the gas-phase reaction [MoI5]2 → 2 MoI5 was studied in a collision-limit estimate on r²SCAN-D4//PBE0-D3(BJ) (remark: not checked against measurements; a ground state's spin is unsure; at the collision or kT/h limit), where its log10 of an upper bound on the high-pressure rate constant in s⁻¹ (200 °C) equals 13.0.

Within PBEsol + Landauer transport, the asymmetric (-9 3 4)/(7 -1 -16) grain boundary with a misorientation of 59° in C11b WSi2 (remark: the same calculation in r2SCAN missed its lab check on pure metals' clean boundaries; a lower structure may exist; sensitive to the cell, as the crystal has few channels) is found to have a specific resistance of 20.0 fΩ m², a mean electron reflection probability (incident from the (-9 3 4) grain) of 73.4 %, a mean electron reflection probability (incident from the (7 -1 -16) grain) of 77.7 % and a Landauer conductance per area of 0.03784 ×10¹⁵ S/m².

Within r²SCAN+rVV10, the reaction Si-N + NH3 → Si-NH2 + H-N of one molecule with one Si-N bond in amorphous phase of Hf2Si2O5N2 (at one 1.7 Å bond picked as typical, with the attacked Si bonded to 2 O and 2 N, and the leaving N to 3 Si at angles of 122° and 123° to the bond, in the product) (remark: a learned potential made the glass; other bonds change too; the attacked bond doesn't fully break) is found to have a distance from the attacked Si to the leaving N of 1.87 Å, a distance from the attacked Si to the molecule's N of 1.88 Å, a distance from the molecule's N to the transferred H of 3.66 Å and a distance from the leaving N to the transferred H of 1.03 Å.

Within r²SCAN+rVV10, wurtzite GaN with substitutional Mg (2.08% of cations) and substitutional O (2.08% of anions) (zero pressure, single Ga47MgN47O SQS realization, uniform (no nucleation or domain walls) switching through the layered hexagonal structure) (remark: not checked against measurements) is found to have a switching barrier of 467.9 meV per formula unit and an energy of the reversed state relative to the start, with the dopants left in place of 0.0 meV per formula unit.

Within HSE06-D3(BJ)//r²SCAN+rVV10, the reaction Hf* + 4 F* + 2 H2(g) → Hf vacancy + HfH2F2(g) + 2 HF(g) at a top Hf atom (originally bonded to 5 F and 1 O) on amorphous HfO2 with 6.7 F per nm² (1.19 nm² cell) (remark: r2SCAN+rVV10 missed its lab check on which materials etch; one patch of a glass that a learned potential made; the surface is metastable, as it has a lower form) is found to have an overall reaction energy per atom removed of 8.08 eV.

gaseous NbS (name: niobium monosulfide) was studied in ωB97M-V//ωB97X-D3(BJ) (remark: not checked against measurements; a ground state's spin is unsure; spin-contaminated), where its adiabatic electron affinity equals 1.28 eV and its anion vertical detachment energy equals 1.31 eV.

Within r²SCAN+rVV10 with HSE06 band edges, vanadium incorporated on the germanium sublattice in cristobalite-like GeSe2 (space group #122) (remark: a charge may not be stable; a further charge may be stable; this method missed its lab check) is found to have a lowest stable charge of -3 e.

Within r²SCAN on HSE06 geometries, titanium incorporated on the zirconium sublattice in m-ZrO2 (charge -2, spin 1, about C1 symmetry, nucleus: O with 3 Zr at 2.12 to 2.18 Å and 1 Ti at 2.35 Å, 2.35 Å from the atom with the most spin) (remark: in a test radical the isotropic part was over 25% off the all-electron value) is found to have an isotropic ¹⁷O hyperfine coupling a of -0.65 MHz and an axial ¹⁷O hyperfine coupling b (A∥ = a + 2b) of 0.80 MHz.

Within ωB97M-V//ωB97X-D3(BJ), the loss of F⁻ from IrF2Cl on gas-phase electron attachment to leave neutral IrFCl (remark: not checked against measurements) is found to have a thermochemical threshold energy at 0 K of -0.08 eV.

Within r²SCAN+rVV10, the reaction O-[C3H9Si]* + Hf(MeCp)2Me2 → O-Hf(MeCp)2Me* + [C3H9Si]Me (Hf(MeCp)2Me2 = dimethylbis(methylcyclopentadienyl)hafnium) at a full inhibitor layer of (dimethylamino)trimethylsilane (bound by SiMe3(NMe2) + H* → SiC3H9* + C2H7N; 2.8 per nm²), less one molecule per cell, on amorphous SiO2 with 4.1 OH per nm² (1.45 nm² cell) (remark: not checked against measurements; one patch of a glass that a learned potential made; the slab has a lower form) is found to have a reaction energy (from the separated reactants to the adsorbed products) of -1.37 eV and a reaction energy (from the separated reactants to the separated products) of -0.91 eV.

Within B2GP-PLYP-D3(BJ)//ωB97X-D3(BJ), gaseous Cr(CO)5⁺ (doublet, cation of: pentacarbonylchromium) (remark: a ground state's spin is unsure) is found to have an electronic energy of the quartet relative to the doublet of 0.43 eV.

Within binary-encounter-Bethe (BEB) theory on Hartree-Fock orbitals with an ωB97M-V threshold, gaseous InCl2(OH2) (name: aquadichloroindium) (remark: not checked against measurements) is found to have a peak total electron-impact ionization cross section of 12.2 Å² and an electron energy at the peak of the ionization cross section of 75 eV.

Within LDA + Kubo-Greenwood on PBEsol geometries, H randomly substituted for C in WC (space group #187) (C-site fraction 6%, overall site fraction 2.9/100, no phonons, direction-averaged) (remark: not checked against measurements; the extrapolation to zero broadening is over 20% unsure) is found to have a residual resistivity of 67.8 μΩ cm and a residual resistivity per defect concentration of 23 μΩ cm per % of sites.

Within rev-vdW-DF2, the CH3C(CH2)C(CH2)CH2 + O → CH3C(CH)C(CH2)CH2 + OH reaction with all species adsorbed on Ru(10-15) is found to have a C-H distance in the transition state (breaking bond) of 1.54 Å, a H-O distance in the transition state (forming bond) of 1.28 Å, a magnitude of the transition state's imaginary frequency (rigid slab) of 1642 cm-1, a net Bader charge on the adsorbate in the transition state of -1.19 e and a zero-point correction to the forward barrier of -0.15 eV.

Within RPBE on rescaled rev-vdW-DF2 geometries, one Ge solute atom at a substitutional site 3.4 Å under the FM Ni(100) surface (remark: the same calculation in rev-vdW-DF2 missed its lab check on pure metals) is found to have a substitution energy (Ge taken from solid Ge, Ni returned to ferromagnetic solid Ni) of -0.76 eV and a segregation energy (from the like site 5.2 Å deep, negative if this site is favored) of 0.03 eV.

Within optB88-vdW//rev-vdW-DF2, the elementary step Al(CH3)2* + Ti(CH3)Cl3* → Al(CH3)2Cl* + Ti(CH3)Cl2* on the Al-terminated (110) surface of γ-TiAl (remark: the same calculation in rev-vdW-DF2 missed its lab check; only an estimate, as no saddle converged) is found to have an activation barrier from the separately adsorbed reactants of 0.43 eV.